Task: estimate the r2SCAN+rVV10 result for amorphous B47N41H12 at 2.816 g/cm³ (remark: a learned potential made the glass; the glass is under strong stress).
Answer: harmonic heat capacity (100 K) 0.108 J/(g K), harmonic heat capacity (150 K) 0.264 J/(g K), harmonic heat capacity (200 K) 0.453 J/(g K), harmonic heat capacity (250 K) 0.650 J/(g K), harmonic heat capacity (300 K) 0.838 J/(g K) and harmonic heat capacity (400 K) 1.16 J/(g K)

Task: estimate the r2SCAN+rVV10 result for melt-quenched amorphous 88HfO2-12SiO2 (mol%) (remark: a learned potential made the glass).
Answer: harmonic heat capacity (100 K) 0.119 J/(g K), harmonic heat capacity (150 K) 0.178 J/(g K), harmonic heat capacity (200 K) 0.224 J/(g K), harmonic heat capacity (250 K) 0.260 J/(g K), harmonic heat capacity (300 K) 0.286 J/(g K) and harmonic heat capacity (400 K) 0.322 J/(g K)

Q: What does r2SCAN+rVV10 give for melt-quenched amorphous 35ZrO2-31.6HfO2-13Ta2O5-20.3TiO2 (mol%) (remark: a learned potential made the glass)?
A: The harmonic heat capacity (100 K) is 0.143 J/(g K), the harmonic heat capacity (150 K) is 0.219 J/(g K), the harmonic heat capacity (200 K) is 0.279 J/(g K), the harmonic heat capacity (250 K) is 0.324 J/(g K), the harmonic heat capacity (300 K) is 0.357 J/(g K) and the harmonic heat capacity (400 K) is 0.400 J/(g K).

Q: What does r2SCAN+rVV10 give for melt-quenched amorphous Si0.78B0.22O0.42N0.98 (remark: a learned potential made the glass)?
A: The harmonic heat capacity (100 K) is 0.181 J/(g K), the harmonic heat capacity (150 K) is 0.334 J/(g K), the harmonic heat capacity (200 K) is 0.478 J/(g K), the harmonic heat capacity (250 K) is 0.606 J/(g K), the harmonic heat capacity (300 K) is 0.716 J/(g K) and the harmonic heat capacity (400 K) is 0.887 J/(g K).

Task: estimate the r2SCAN+rVV10 result for amorphous Hf78Ta22 oxide (remark: a learned potential made the glass).
Answer: harmonic heat capacity (500 K) 0.324 J/(g K) and harmonic heat capacity (600 K) 0.335 J/(g K)

Q: What does r2SCAN+rVV10 give for melt-quenched amorphous 52.6HfO2-42.1SiO2-5.3Nb2O5 (mol%) (remark: a learned potential made the glass)?
A: The harmonic heat capacity (100 K) is 0.148 J/(g K), the harmonic heat capacity (150 K) is 0.223 J/(g K), the harmonic heat capacity (200 K) is 0.283 J/(g K), the harmonic heat capacity (250 K) is 0.330 J/(g K), the harmonic heat capacity (300 K) is 0.368 J/(g K) and the harmonic heat capacity (400 K) is 0.420 J/(g K).

Q: What does r2SCAN+rVV10 give for melt-quenched amorphous 77.2SnO2-8.7Ga2O3-14.1ZnO (mol%) (remark: a learned potential made the glass)?
A: The harmonic heat capacity (100 K) is 0.167 J/(g K), the harmonic heat capacity (150 K) is 0.249 J/(g K), the harmonic heat capacity (200 K) is 0.313 J/(g K), the harmonic heat capacity (250 K) is 0.361 J/(g K), the harmonic heat capacity (300 K) is 0.396 J/(g K) and the harmonic heat capacity (400 K) is 0.442 J/(g K).

Q: What does r2SCAN+rVV10 give for amorphous Sn58Ga35In7 oxide (remark: a learned potential made the glass)?
A: The harmonic heat capacity (100 K) is 0.165 J/(g K), the harmonic heat capacity (150 K) is 0.249 J/(g K), the harmonic heat capacity (200 K) is 0.315 J/(g K), the harmonic heat capacity (250 K) is 0.365 J/(g K), the harmonic heat capacity (300 K) is 0.401 J/(g K) and the harmonic heat capacity (400 K) is 0.449 J/(g K).

Q: What does r2SCAN+rVV10 give for melt-quenched amorphous 70SnO2-30MgO (mol%) (remark: a learned potential made the glass)?
A: The harmonic heat capacity (500 K) is 0.510 J/(g K) and the harmonic heat capacity (600 K) is 0.528 J/(g K).

Task: estimate the r2SCAN+rVV10 result for amorphous In70Ga30 oxide (remark: a learned potential made the glass).
Answer: harmonic heat capacity (100 K) 0.174 J/(g K), harmonic heat capacity (150 K) 0.253 J/(g K), harmonic heat capacity (200 K) 0.313 J/(g K), harmonic heat capacity (250 K) 0.357 J/(g K), harmonic heat capacity (300 K) 0.388 J/(g K) and harmonic heat capacity (400 K) 0.428 J/(g K)

Q: What does r2SCAN+rVV10 give for melt-quenched amorphous 57ZnO-22SiO2-21SnO2 (mol%) (remark: a learned potential made the glass)?
A: The harmonic heat capacity (500 K) is 0.580 J/(g K) and the harmonic heat capacity (600 K) is 0.602 J/(g K).

Q: What does r2SCAN+rVV10 give for melt-quenched amorphous Hf0.34Al0.31Si0.29La0.06O1.483N0.222 (remark: a learned potential made the glass)?
A: The harmonic heat capacity (100 K) is 0.150 J/(g K), the harmonic heat capacity (150 K) is 0.234 J/(g K), the harmonic heat capacity (200 K) is 0.304 J/(g K), the harmonic heat capacity (250 K) is 0.361 J/(g K), the harmonic heat capacity (300 K) is 0.405 J/(g K) and the harmonic heat capacity (400 K) is 0.467 J/(g K).

Q: What does r2SCAN+rVV10 give for amorphous Zr58Bi19Ti16Hf7 oxide (remark: a learned potential made the glass)?
A: The harmonic heat capacity (100 K) is 0.161 J/(g K), the harmonic heat capacity (150 K) is 0.244 J/(g K), the harmonic heat capacity (200 K) is 0.309 J/(g K), the harmonic heat capacity (250 K) is 0.355 J/(g K), the harmonic heat capacity (300 K) is 0.389 J/(g K) and the harmonic heat capacity (400 K) is 0.431 J/(g K).

Q: What does r2SCAN+rVV10 give for melt-quenched amorphous 60ZrO2-40WO3 (mol%) (remark: a learned potential made the glass)?
A: The harmonic heat capacity (100 K) is 0.161 J/(g K), the harmonic heat capacity (150 K) is 0.239 J/(g K), the harmonic heat capacity (200 K) is 0.298 J/(g K), the harmonic heat capacity (250 K) is 0.343 J/(g K), the harmonic heat capacity (300 K) is 0.376 J/(g K) and the harmonic heat capacity (400 K) is 0.421 J/(g K).

Task: estimate the r2SCAN+rVV10 result for melt-quenched amorphous 60Ta2O5-30Nb2O5-10Y2O3 (mol%) (remark: a learned potential made the glass).
Answer: harmonic heat capacity (100 K) 0.149 J/(g K), harmonic heat capacity (150 K) 0.219 J/(g K), harmonic heat capacity (200 K) 0.272 J/(g K), harmonic heat capacity (250 K) 0.313 J/(g K), harmonic heat capacity (300 K) 0.343 J/(g K) and harmonic heat capacity (400 K) 0.383 J/(g K)

Task: estimate the r2SCAN+rVV10 result for melt-quenched amorphous Si48B17C24N11 (mass density 2.307 g cm⁻³) (remark: a learned potential made the glass).
Answer: harmonic heat capacity (500 K) 1.03 J/(g K) and harmonic heat capacity (600 K) 1.09 J/(g K)